Within PET-OMat-S (machine-learned potential), a sheet of Ga2SeS (+2% uniaxial strain along a shortest lattice vector) is found to have an energy relative to the unstrained cell of 2.309 meV/atom and a uniaxial stress, positive in tension of 1.240 N/m.
Within SevenNet-0 (machine-learned potential), Li₆NBr₃ [#225] (at 12 GPa) (remark: without LO-TO splitting) is found to have a top optical phonon of 793 cm⁻¹.
Ru₂Pb₃ [#116] (on the lattice of Ru2Sn3) was studied in PBEsol, where its mean distance to the nearest neighbour equals 2.579 Å and its mean distance from the Pb site to its first shell of neighbours equals 2.644 Å.
Ta₂CuAl [#47] was studied in WC, where its calculated band gap equals 0.00 eV.
MgTi₁₁Si₈ [#83] (+1.6% biaxial strain in the (001) plane, other dimensions held) was studied in PBEsol, where its density of states within about 0.4 eV of the Fermi level equals 0.768 states/eV per atom.
Within PBEsol, a sheet of Hf4SeS3Te4 (+2% biaxial strain in its plane) is found to have an energy relative to the unstrained cell of 7.401 meV/atom and a mean in-plane stress, positive in tension of 1.447 N/m.
Within MS2, wurtzite CuCl [P63mc] is found to have a calculated smallest direct gap of 0.696 eV. As measured, CuCl (γ, F-43m) has a band gap of 3.39 eV.
Within MACE-MPA-0 (machine-learned potential), Ti₄Ni₄GeSi₃ [#6] is found to have an energy of formation of -0.81 eV per atom.
Within PBE+D3(BJ), W₂SSe₃ [#156] (-0.5% uniaxial strain along [1-100]) is found to have a mean transverse strain of 0.093 %.
TiTa₃Nb₂C₃ [#8] was studied in PET-OMat-S (machine-learned potential), where its bulk modulus equals 212 GPa.
Within r2SCAN, Mg2Si [Fm-3m] is found to have a bulk modulus of 58 GPa. As measured, it has a bulk modulus of 55 GPa.
MgGe2ZnO4 [P3m1] was studied in HSE06@PBE, where its calculated band gap equals 1.81 eV.